We ran r²SCAN+rVV10 on a BaZnO2 (0001) [P3_121]/Sb2Te3 (0001) [R-3m] stack and found that its interface separation energy is 0.604 J/m², its minimum interfacial distance is 2.04 Å and its dipole-induced potential shift at the interface is -0.585 eV.

We ran r²SCAN+rVV10 on a Na (111) [Im-3m]/PtIn2 (111) [Fm-3m] stack and found that its interface separation energy is 1.22 J/m², its minimum interfacial distance is 2.85 Å and its contact potential is -1.59 eV.

We ran r²SCAN+rVV10 with HSE06 band edges on the Sc2C (0001) [P-3m1]/Al2O3 (100) [C2/m] contact (remark: this method failed a lab check: a barrier's change between two metals on one substrate) and found that its n-SBH is 1.29 eV and its p-SBH is 5.35 eV.

When Fm-3m SrF2(110) on I-42d CuInS2(110) is calculated with r²SCAN+rVV10 with HSE06 band edges, the band offset VBM(SrF2) − VBM(CuInS2) is -4.88 eV and the band offset CBM(SrF2) − CBM(CuInS2) is 3.00 eV.

We ran DFT (r2SCAN) on AlGaSb2 (110) covered by Mo and found that its interfacial energy γ is 0.827 J/m².

When Cd4TeS3 (space group R3m) is calculated with hybrid DFT (HSE06), the calculated band gap is 0.66 eV.

We ran hybrid DFT (HSE06) on hawleyite (CdS) and found that its hole Fermi surface complexity factor (HSE06) is 2.2, its m_h* in the lightest direction (HSE06) is 0.97 m_0, its maximum effective mass of holes over all directions with the HSE06 hybrid functional is 0.97 m_0, its min[E_VB1(k) − E_VB2(k)] for the top two valence bands near the VBM (HSE06) is 0.00 eV, its assured HSE06 complexity factor for holes is 2.2 and its assured HSE06 hole DOS effective mass is 1.62 m_0.

When an In (101) [I4/mmm]/IrGe4 (10-11) [P3_121] stack is calculated with r²SCAN+rVV10, the interface separation energy is 1.45 J/m², the minimum interfacial distance is 2.82 Å and the contact potential is -0.677 eV.

We ran DFT (r2SCAN) on ZnAlAsS (space group No. 160) and found that its work of adhesion at the interface with Ag(001) calculated with the r2SCAN functional is 0.59 J/m², its r²SCAN-calculated excess energy per unit area of the interface with Ag(001) is 1.06 J/m² and its wetting ratio with the silver (001) surface calculated using the r²SCAN meta-GGA is 0.30.

We ran r²SCAN+rVV10 with HSE06 band edges on the ZnS (110) [F-43m]/Mg2Si (110) [Fm-3m] heterointerface and found that its band offset VBM(ZnS) − VBM(Mg2Si) is -2.08 eV and its band offset CBM(ZnS) − CBM(Mg2Si) is 0.786 eV.

When Pm-3m K3OI(110) on I-42d CuInSe2(101) is calculated with r²SCAN+rVV10, the interface separation energy is 0.701 J/m², the minimum interfacial distance is 1.96 Å and the dipole-induced potential shift at the interface is -3.14 eV.

When F-43m GaAs(110) on P-4m2 InGaP2(100) [zincblende (110)] is calculated with r²SCAN+rVV10 with HSE06 band edges, the band offset VBM(GaAs) − VBM(InGaP2) is 0.408 eV and the band offset CBM(GaAs) − CBM(InGaP2) is -0.0672 eV. As measured, the interface of GaAs with In0.5Ga0.5P has a conduction band offset of 0.12 eV (In0.5Ga0.5P's edge is the higher). As measured, the interface of In0.5Ga0.5P with GaAs has a valence band offset of 0.24 eV (in size, capacitance profiling).

We ran r²SCAN+rVV10 with HSE06 band edges on R-3m LiRhO2(0001) on Pm-3m SrTiO3(110) and found that its band offset VBM(LiRhO2) − VBM(SrTiO3) is 2.10 eV and its band offset CBM(LiRhO2) − CBM(SrTiO3) is 2.14 eV.

We ran r²SCAN+rVV10 on Fm-3m VH2(111) on Pnma Pd3B(001) and found that its interface separation energy is 2.26 J/m², its minimum interfacial distance is 1.49 Å and its contact potential is -0.484 eV.

When the Ga0.5In0.5P/In0.375Al0.3125Ga0.3125P heterojunction (substrate: GaAs(001)) is calculated with HSE06 + spin-orbit coupling, the band offset CBM(In0.375Al0.3125Ga0.3125P) − CBM(In0.5Ga0.5P) is -0.00325 eV, the band offset VBM(In0.5Ga0.5P) − VBM(In0.375Al0.3125Ga0.3125P) is 0.160 eV, the calculated band gap E_g of Ga0.5In0.5P is 1.94 eV and the calculated band gap E_g of In0.375Al0.3125Ga0.3125P is 2.10 eV.

We ran DFT (r2SCAN) on Mn2Co3Si (space group No. 194) and found that its formation energy per atom is -0.27 eV per atom.

When PtTeS on PbI2 is calculated with HSE06 with r²SCAN's spin-orbit shift, the calculated band gap E_g of PbI2 is 2.54 eV and the calculated band gap E_g of PtTeS is 1.23 eV.

We ran r²SCAN+rVV10 with HSE06 band edges on Fm-3m Al(110) on Fm-3m K2O(111) (remark: this method failed a lab check: a barrier's change between two metals on one substrate) and found that its n-SBH is 2.51 eV and its p-SBH is 0.701 eV.

When a Ti5Al2C3 (0001) [R-3m]/TaN (100) [Fm-3m] stack, fit 2 is calculated with r²SCAN+rVV10, the interface separation energy is 3.47 J/m², the minimum interfacial distance is 2.14 Å and the contact potential is 1.59 eV.

When an YAg (100) [Pm-3m]/Gd3GaO6 (110) [Cmc2_1] stack is calculated with r²SCAN+rVV10, the minimum interfacial distance is 2.20 Å and the dipole-induced potential shift at the interface is 1.38 eV.

When a Ga2O3 (10-11) [R-3c]/MgCO3 (10-14) [R-3c] stack is calculated with r²SCAN+rVV10, the interface separation energy is 0.826 J/m², the minimum interfacial distance is 1.85 Å and the dipole-induced potential shift at the interface is 0.718 eV.

When Pbcm PbO(100) on R-3m CuAlO2(11-20) is calculated with r²SCAN+rVV10 with HSE06 band edges, the band offset VBM(PbO) − VBM(CuAlO2) is -0.917 eV and the band offset CBM(PbO) − CBM(CuAlO2) is -1.51 eV.

We ran r²SCAN+rVV10 with HSE06 band edges on the Ir2P (100) [Fm-3m]/WO3 (001) [P4/nmm] contact (remark: this method failed a lab check: a barrier's change between two metals on one substrate) and found that its n-SBH is -0.328 eV and its p-SBH is 1.99 eV.

When P4mm BaTiO3(110) on R-3m B(11-20), fit 2 is calculated with r²SCAN+rVV10 with HSE06 band edges, the band offset VBM(BaTiO3) − VBM(B) is -3.74 eV and the band offset CBM(BaTiO3) − CBM(B) is -2.51 eV.

When Pmn21 Cu2CdSiSe4(010) on Cmcm AgCuS(100) is calculated with r²SCAN+rVV10 with HSE06 band edges, the band offset VBM(Cu2CdSiSe4) − VBM(AgCuS) is -0.463 eV and the band offset CBM(Cu2CdSiSe4) − CBM(AgCuS) is -0.0179 eV.

When a stack of two V2Se monolayers is calculated with r²SCAN+rVV10, the normal stiffness per unit area is 82.1 GPa/nm, the tangential interface stiffness (K_t) is 17.9 GPa/nm and the interlayer gap between outermost atomic planes is 3.04 Å.

When I4/mmm Ba2SnO4(001) on Pn-3m SiC2N4(100) is calculated with r²SCAN+rVV10, the interface separation energy is 0.641 J/m², the minimum interfacial distance is 1.58 Å and the dipole-induced potential shift at the interface is -2.60 eV.

When a Mg3Sb2 (10-11) [P-3m1]/Zn2SnO4 (001) [Imma] [spinel (100)] stack is calculated with r²SCAN+rVV10, the interface separation energy is 1.54 J/m², the minimum interfacial distance is 1.98 Å and the dipole-induced potential shift at the interface is -0.168 eV.

We ran DFT (r2SCAN) on the (110) surface of AgAlTe2 (space group I-42d) and found that its surface formation energy is 0.32 J/m².

When a Ca (100) [Fm-3m]/CoPt (001) [P4/mmm] stack is calculated with r²SCAN+rVV10, the interface separation energy is 3.29 J/m², the minimum interfacial distance is 2.92 Å and the contact potential is -2.43 eV.

We ran r²SCAN+rVV10 on P4/mcc TaTe4(100) on P6/mmm HfB2(11-20) and found that its interface separation energy is 1.42 J/m², its minimum interfacial distance is 2.22 Å and its contact potential is 0.373 eV.

When Zn2PN3 (space group Cmc21) is calculated with DFT (r2SCAN), the theoretical density is 5.40 g/cm³, the formation energy ΔE_cp relative to the most competing phases is -202 meV/atom and the cohesive energy E_c is 4.00 eV per atom.